Simulation summary

HSE06 predicts that a vacancy of O in cubic Y2O3 [Ia-3] (charge -1, spin 1/2, about C1 symmetry, nucleus: Y with 6 O at 2.25 to 2.34 Å, 3.85 Å from the atom with the most spin) (remark: hardly checked against measurements for such a metal; the orbital term is left out, and may be large; the isotropic part lacks core polarization) has a ⁸⁹Y principal hyperfine coupling constant (smallest in magnitude) of -10.6 MHz, a ⁸⁹Y hyperfine A-tensor eigenvalue of second-largest magnitude of -11.0 MHz and a ⁸⁹Y HFC principal value (largest in magnitude) of -13.2 MHz.